Computed values

- ZnSe, Sb dopant on a Zn site ($\mathrm{Sb_{Zn}}$), defect charge of +1: DFT (PBEsol) (remark: from a small supercell, whose images affect the defect strongly) on-site IFC of Sb (isotropic) 7.6 eV/Å²